Computed values

## Re atom occupying an Ta site in amorphous Ta50Si20N30, average over sites
RPBE on r2SCAN geometries results
remark: not checked against measurements; a learned potential made the glass; sites were chosen for an easy hop of the host's atom
vacancy exchange barrier with a neighboring Ta vacancy: 1.79 eV

## Ge atom occupying an Ta site in amorphous Ta4N, average over sites
RPBE on r2SCAN geometries results
remark: not checked against measurements; a learned potential made the glass; other atoms move most in some hops; some hops don't start from their lowest state; sites were chosen for an easy hop of the host's atom
vacancy exchange barrier with a neighboring Ta vacancy: 0.63 eV